DFT results

- CaWF6 [Fm-3m]: PET-MAD-S 1.6 (machine-learned potential) lowest optical phonon at the zone centre (negative if imaginary) 83.73 cm⁻¹
- CsK2TlCl4 [P2/m, No. 10]: MACE-MPA-0 (machine-learned potential) lowest optical phonon at the zone centre (negative if imaginary) 16.22 cm⁻¹
- AgBO2 [C2/c]: rVV10 lowest optical phonon at the zone centre (negative if imaginary) 92.73 cm⁻¹
- V6Mo3ZnSn2 [Immm]: PBEsol lowest optical phonon at the zone centre (negative if imaginary) 49.60 cm⁻¹
- Pb3HgSTe3 [R3m, No. 160]: PET-OMAD-S (machine-learned potential) lowest optical phonon at the zone centre (negative if imaginary) 35.60 cm⁻¹
- ordered Sn0.4Si0.4Ge0.2 [R3m, No. 160]: r2SCAN lowest optical phonon at the zone centre (negative if imaginary) 38.32 cm⁻¹
- CuAuCdGeS3Te [P1, No. 1], at 2 GPa: MACE-MPA-0 (machine-learned potential) lowest optical phonon at the zone centre (negative if imaginary) 23.04 cm⁻¹
- MnBeZn2O4 [I-42m, No. 121], on the lattice of MgBeZn2O4: PBEsol lowest optical phonon at the zone centre (negative if imaginary) 127.7 cm⁻¹
- MgZn2S3 [Cmc21]: PBEsol lowest optical phonon at the zone centre (negative if imaginary) 62.28 cm⁻¹, mean lattice thermal conductivity at 300 K 13.83 W/(m K), mean lattice thermal conductivity at 300 K with a single isotope of each element 14.39 W/(m K)
- NiBi2 [C2/m]: HSE06 lowest optical phonon at the zone centre (negative if imaginary) 54.89 cm⁻¹
- bismuth oxyselenide [I4/mmm, No. 139], +1% biaxial strain in the (100) plane: r2SCAN lowest optical phonon at the zone centre (negative if imaginary) -30.97 cm⁻¹
- gallium antimonide-I, +2.4% shear strain between [001] and [110]: N12 lowest optical phonon at the zone centre (negative if imaginary) 215.7 cm⁻¹